| Formula | Symmetry | Method | Remark | Total magnetic moment per atom [μ_B/atom] |
|---|---|---|---|---|
| Zr$_{4}$N$_{5}$ | P2$_{1}$/m | r²SCAN | - | 0.0 |
| Ac$_{2}$HfSe$_{5}$ | Pnma | r²SCAN | - | 0.0 |
| NiTl$_{3}$ | P4$_{2}$/mnm | r²SCAN | - | 0.0 |
| HfSn2O6 | Pmn21 | HSE06 | - | 0.0 |
| Mg2InAlO5 | Cmcm | r²SCAN | - | 0.0 |
| Rb$_{2}$Ti$_{6}$O$_{6}$N$_{3}$ | P$\bar{3}$1m | r²SCAN | - | 0.0 |
| NaY$_{3}$CuAu$_{3}$Si$_{4}$ | P6$_{3}$/mmc | GGA-PBEsol | - | 0.0 |
| vanadyl molybdate | Pnma | r2SCANh | the magnetic order is undecided | 0.1 |